- RuBi2O6 in C2/m, Sn substituting for Bi (8-fold site), 1 in 8: PBEsol density of states within about 0.4 eV of the Fermi level 0.351 states/eV per atom
- intermetallic TaWMo4Al2 in R-3m, neutral aluminum on the molybdenum site (AlMo) (8-fold site), periodic cell with 32 atoms: OFR2 density of states within about 0.4 eV of the Fermi level 0.881 states/eV per atom
- Y6RhZn in C2/m, neutral Rh vacancy, 32-atom cell: r2SCAN density of states within about 0.4 eV of the Fermi level 1.222 states/eV per atom
- intermetallic Rh2CoAl3 in P4/mmm, neutral rhodium on the cobalt site (RhCo), periodic cell with 24 atoms: PBEsol density of states within about 0.4 eV of the Fermi level 0.329 states/eV per atom, spin polarisation near the Fermi level 3.23 %, net spin moment of the cell 0.369 μB, largest spin moment on one atom 0.189 μB
- intermetallic Ca2Ag3AlSn4 in P-4m2, neutral silver self-interstitial (Ag_i), periodic cell with 30 atoms: r2SCAN+rVV10 density of states within about 0.4 eV of the Fermi level 0.201 states/eV per atom
- TaRuNi4 in F-43m, neutral Ru-on-Ta antisite, 24-atom cell: PBEsol density of states within about 0.4 eV of the Fermi level 1.288 states/eV per atom, spin polarisation near the Fermi level -12.03 %, net spin moment of the cell 6.177 μB, largest spin moment on one atom 0.367 μB
- Cs2Mo3As3 (cesium molybdenum arsenide) in P-6m2, phosphorus replacing arsenic (PAs) (site 2 of 2), 1-in-12 replacement: HSE06 density of states within about 0.4 eV of the Fermi level 0.280 states/eV per atom
- Sc4C2SbP in P-6m2, tin replacing antimony (SnSb), 1-in-4 replacement: PBEsol density of states within about 0.4 eV of the Fermi level 0.258 states/eV per atom
- SrCu2O3 (strontium copper oxide) in Pmmn, calcium replacing strontium (CaSr), 1-in-8 replacement: optPBE-vdW density of states within about 0.4 eV of the Fermi level 0.305 states/eV per atom
- intermetallic LaZnAl in P4/nmm, gallium replacing aluminum (GaAl), 1-in-8 replacement: HSE06 density of states within about 0.4 eV of the Fermi level 0.597 states/eV per atom
- In2AlF6 (indium aluminum fluoride) in C2/m, oxygen replacing fluorine (OF) (2-fold site), 8.33% O doping: PBEsol (remark: doubtful: the average over energy may be far from the value at the Fermi level itself, and can even change the other way) density of states within about 0.4 eV of the Fermi level 0.147 states/eV per atom
- Sc3Se (scandium selenide) in Cmcm: TM density of states within about 0.4 eV of the Fermi level 1.000 states/eV per atom